| Crystal | Space group | System | Method | Remark | Result |
|---|---|---|---|---|---|
| trigonal Re4S3Se5 | P3m1 | keeping the W4S3Se5 lattice | rVV10 | - | lowest optical-branch frequency at the BZ center (negative for an imaginary mode) 13.06 1/cm |
| orthorhombic Cs2Se3Ti | Cmcm | -1% (010) biaxial strain | HSE06 | - | longest Se bond length in the first coordination shell 2.518 Å; lattice strain perpendicular to the (010) planes 0.757 % |
| orthorhombic As3Co2Ni3Pd | Amm2 | - | HSE12s | - | average volume per atom 12 Å³ per atom |
| trigonal I2Sn | P3m1 | strained +3.38% in shear between [0001] and [1-100] | r²SCAN+rVV10 | - | average nearest-neighbor distance ⟨d_NN⟩ 3.177 Å; distance from iodine to the closest atom in its first coordination shell 3.171 Å; longest I bond length in the first coordination shell 3.195 Å |
| monoclinic Ba2MgSe6SrZn2 | C2/m | - | PET-OMat-S (machine-learned potential) | - | formation energy per atom -1.4 eV atom⁻¹ |
| orthorhombic Cl4SSc4Se3 | Fmm2 | +1% (001) biaxial strain | r²SCAN+D3(BJ) | without LO-TO splitting | top zone-centre optical mode 325 1/cm |
| trigonal Ga3Ge2O14Pb3Sb | P321 | - | HSE06 | - | average volume per atom 14 Å³ per atom |
| tetragonal HfO4Ti | I4_1/a | keeping the TiGeO4 lattice | HSE06 | - | theoretical minimum direct energy gap 5.558 eV |